SrCdS2O8 (R-3) by r²SCAN-L (remark: doubtful) -> direction-averaged hole mass m_h (harmonic mean) 3.219 m0
Mg5CdS2Se4 (P1) by TASK -> direction-averaged hole mass m_h (harmonic mean) 0.706 m0
KLaSn2O6 (Imm2) by PBEsol -> direction-averaged hole mass m_h (harmonic mean) 1.651 m0
Cd6ZnS7 (R3m) by AM05 -> direction-averaged hole mass m_h (harmonic mean) 0.345 m0
ordered GeS0.75Te0.25 (C2/m) by r2SCAN (remark: doubtful: the gap is so narrow that the bands may be inverted) -> direction-averaged hole mass m_h (harmonic mean) 0.042 m0
LiZrPdAl (F-43m) by PBEsol+SOC (remark: doubtful) -> direction-averaged hole mass m_h (harmonic mean) 0.897 m0
Y6MoO12 (R-3) by PBEsol (remark: doubtful) -> direction-averaged hole mass m_h (harmonic mean) 2.097 m0
Li2CaPbBr6 (R3) by r2SCAN -> direction-averaged hole mass m_h (harmonic mean) 1.764 m0